DFT results

Si-substituted ZnO (P63mc, Zn-site dopant fraction 6.25%, dopant concentration 2.6×10²¹ cm⁻³), periodic array of neutral dopants, at the undoped r2SCAN lattice, no spin-orbit coupling by LAK on r2SCAN geometries (remark: not checked against measurements; the Fermi level is uncertain) -> E_F − E_C 2.260 eV
β-Ga2O3 (C2/m) with 5.56% F occupancy of the O sublattice (N_F = 3.2×10²¹ cm⁻³), periodic array of neutral dopants, site beside 3 Ga (1 of them tetrahedral), at the undoped r2SCAN lattice, site symmetry m, no spin-orbit coupling by r2SCAN meta-GGA (remark: not checked against measurements; another form is close in energy, and other methods may prefer it) -> E_F relative to the CB edge (undoped host, equal number of excess electrons, jellium countercharge) 1.909 eV
Hf-substituted ZnO (P63mc, Zn-site dopant fraction 2.78%, dopant concentration 1.2×10²¹ cm⁻³), periodic array of neutral dopants, at the undoped r2SCAN lattice, no spin-orbit coupling by HSE06 on r2SCAN geometries (remark: not checked against measurements) -> E_F − E_C 1.717 eV
4H-SiC (P63mc) doped with arsenic to 1.0×10²¹ cm⁻³ (2.08% of the silicon sites), periodic array of neutral dopants, site beside 4 C (quasi-cubic), at the undoped r2SCAN lattice, site symmetry 3m, no spin-orbit coupling by LAK on r2SCAN geometries (remark: not checked against measurements; another form is close in energy, and other methods may prefer it) -> E_F − E_C 0.308 eV
Te-substituted GaAs (F-43m, 3.12% Te occupancy on the As site, 6.9×10²⁰ cm⁻³), periodic array of neutral dopants, at the undoped r2SCAN lattice, no spin-orbit coupling by LAK on r2SCAN geometries (remark: not checked against measurements; the sampled k-points may miss some valleys) -> E_F relative to the CB edge (undoped host, equal number of excess electrons, jellium countercharge) 0.592 eV
SiGe (F-43m) with Bi on 0.926% of the Si sites (2.2×10²⁰ cm⁻³), ordered alloy, periodic array of neutral dopants, at the undoped r2SCAN lattice, no spin-orbit coupling by LAK on r2SCAN geometries (remark: not checked against measurements) -> E_F relative to the CB edge (undoped host, equal number of excess electrons, jellium countercharge) 0.103 eV
β-Ga2O3 (space group C2/m) doped with 9.5×10²⁰ cm⁻³ Ge substituting for 2.5% of the Ga, periodic array of neutral dopants, site beside 4 O, at the undoped r2SCAN lattice, site symmetry m, no spin-orbit coupling by r2SCAN meta-GGA (remark: not checked against measurements; another form is close in energy, and other methods may prefer it) -> E_F − E_C 1.035 eV
3C-SiC (F-43m) with Te on 1.56% of the C sites (7.6×10²⁰ cm⁻³), periodic array of neutral dopants, at the undoped r2SCAN lattice, no spin-orbit coupling by r2SCAN meta-GGA (remark: not checked against measurements) -> height of the Fermi level above the conduction band bottom for rigid-band doping of the pure crystal to the same free-electron density 0.643 eV, rigid-band DOS at E_F of the host at the same n-type carrier concentration 4e+21 per eV per cm³
Sn-substituted InP (F-43m, 1.56% Sn occupancy on the In site, 3.1×10²⁰ cm⁻³), periodic array of neutral dopants, at the undoped r2SCAN+rVV10 lattice, no spin-orbit coupling by r2SCAN meta-GGA (remark: not checked against measurements) -> height of the Fermi level above the conduction band bottom for rigid-band doping of the pure crystal to the same free-electron density 0.819 eV, rigid-band DOS at E_F of the host at the same n-type carrier concentration 2.4e+21 per eV per cm³
InGaZnO4 (R3m) with Sn on 25% of the In sites (3.1×10²¹ cm⁻³), crystal with Ga and Zn in separate layers, periodic array of neutral dopants, at the undoped r2SCAN lattice, no spin-orbit coupling by r2SCAN meta-GGA (remark: not checked against measurements) -> E_F relative to the CB edge (undoped host, equal number of excess electrons, jellium countercharge) 1.997 eV
Y-substituted ZnO (P63mc, Zn-site dopant fraction 6.25%, dopant concentration 2.6×10²¹ cm⁻³), periodic array of neutral dopants, at the undoped r2SCAN lattice, no spin-orbit coupling by r2SCAN meta-GGA (remark: not checked against measurements) -> E_F − E_C 1.726 eV
InGaZnO4 (R3m) with W on 11.1% of the Ga sites (1.4×10²¹ cm⁻³), crystal with Ga and Zn in separate layers, periodic array of neutral dopants, at the undoped r2SCAN lattice, site symmetry m, no spin-orbit coupling by HSE06 on r2SCAN geometries (remark: not checked against measurements; another form is close in energy, and other methods may prefer it) -> E_F − E_C 1.327 eV